We ran r2SCAN ΔSCF on r2SCAN+rVV10 geometries on a C atom (in C6H15O3Si; bonded to 3 H and C; one of 3 alike) of reacted Si(OEt)4 (split into C6H15O3Si (on Hf and O) and C2H5O (on Hf)) on clean (001)-oriented monoclinic HfO2 surface (adsorbed at an areal density of 0.95/nm²) (remark: not checked against measurements; the surface is metastable, as it has a lower form; other products may be lower) and found that its C 1s binding energy shift vs. C bonded to 3 H and C in gas-phase TEOS is 0.65 eV, its initial-state part of the C 1s shift (relative to C bonded to 3 H and C in gaseous Si(OEt)4) is 1.59 eV and its final-state (screening) part of the C 1s shift (relative to C bonded to 3 H and C in gaseous Si(OEt)4) is -0.94 eV. We ran HSE06 ΔSCF on r2SCAN+rVV10 geometries on a C atom (in C7H12NZr; bonded to 3 H and N; one of 2 alike) of the adsorbed product of the step O-Zr(C5H5)(NMe2)2* → O-ZrH(C5H5)(NMe2)* + MeN=CH2 (earlier: ZrCp(NMe2)3 binds at O-H and loses NMe2 as HNMe2) on (101) surface of α-cristobalite SiO2 with a single-silanol density of 4.9 nm⁻² (adsorbed at an areal density of 0.61/nm²) (remark: not checked against measurements; the product may have lower forms) and found that its C 1s binding energy shift with respect to C bound to 3 H and one N in gas-phase CpZr(NMe2)3 is 0.12 eV. When a C atom (in C3H9Si; bonded to 3 H and Si, and to Ti of the surface) of reacted SiMe3F (split into C3H9Si (on Si and Ti) and F (on Ti)) on clean C54-TiSi2(001) (adsorbed at an areal density of 0.64/nm²) is calculated with r2SCAN ΔSCF on r2SCAN+rVV10 geometries (remark: not checked against measurements; the thin slab distorts; the surface is metastable, as it has a lower form; other products may be lower), the core-level C 1s binding-energy shift (relative to C bonded to 3 H and Si in gaseous SiMe3F, after adding the adsorbate-free surface's work function) is -1.78 eV, the initial-state part of the C 1s shift (relative to C bonded to 3 H and Si in gaseous SiMe3F, after adding the adsorbate-free surface's work function) is 0.78 eV and the final-state (screening) part of the C 1s shift (relative to C bonded to 3 H and Si in gaseous SiMe3F, after adding the adsorbate-free surface's work function) is -2.56 eV. We ran PBEsol ΔSCF on r2SCAN+rVV10 geometries on a C atom (in a molecule with no bond to the surface; bonded to 3 H and C; one of 2 alike) of intact adsorbed AlMe2(OiPr) on Ru(0001), with a full layer of H in fcc hollows (coverage 0.99 per nm²) (remark: not checked against measurements; at best metastable, as a reacted form is lower) and found that its core-level C 1s binding-energy shift (relative to C bonded to 3 H and C in gaseous AlMe2(OiPr), after adding the adsorbate-free surface's work function) is -1.33 eV. When a C atom (in C2H5Zn; bonded to 3 H and C) of the adsorbed product of the step O-H* + ZnEt2 → O-ZnEt* + C2H6 on hydroxylated hexagonal La2O3(0001) (10.0 OH/nm²) (adsorbed at an areal density of 0.83/nm²) is calculated with HSE06 ΔSCF on r2SCAN+rVV10 geometries (remark: not checked against measurements; one of several forms of this termination; the surface is metastable, as it has a lower form; the product may have lower forms; a little less sure, as it converged slowly), the C 1s binding energy shift vs. C bonded to 3 H and C in gas-phase DEZ is -1.63 eV. We ran RPBE ΔSCF on r2SCAN+rVV10 geometries on a C atom (bonded to H and 2 C) of intact adsorbed Ir(acac)3 on bare Ir(111) (coverage 0.63 per nm²) (remark: not checked against measurements; a charge-transfer final state, so the main line may lie higher) and found that its core-level C 1s binding-energy shift (relative to C bonded to H and 2 C in gaseous Ir(acac)3, after adding the adsorbate-free surface's work function) is 0.53 eV. We ran r2SCAN ΔSCF on HSE06 geometries on a C atom (bonded to 1 C at 1.64 Å and 3 Si at 1.90 to 1.92 Å; 3.2 Å from the defect's centre; 1.3 Å into the 4H-SiC from the interface at the Si face (0001) of 4H-SiC) at a regular C-C bond with added 2 H (charge +2; 0.1 Å into the 4H-SiC from the interface at the Si face (0001) of 4H-SiC) in a stack of SiO2/4H-SiC (polar faces, model 4) (remark: atoms' shifts narrowly missed their lab check; one small model of the interface; a bond of the stack has broken; the named bond stays whole, and another breaks) and found that its ΔEB(C 1s) relative to the mean EB inside the 4H-SiC without the defect is 1.41 eV. We ran RPBE ΔSCF on r2SCAN+rVV10 geometries on a C atom (bonded to H and 2 C, and to Cu of the surface; one of 2 alike) of intact adsorbed benzaldehyde on bare Cu(111) (coverage 1.14 per nm²) (remark: not checked against measurements) and found that its core-level C 1s binding-energy shift (relative to C bonded to H and 2 C in gaseous benzaldehyde, C-C 1.38 to 1.39 Å, after adding the adsorbate-free surface's work function) is -1.60 eV.